First-principles data

Crystal & Space group & Case & Functional & Remark & Energy relative to the unstrained cell [meV/atom] \\
\hline
AuIn2 & No. 225 & strained +5.4% in shear between [001] and [110] & OFR2 & doubtful & 3.817 \\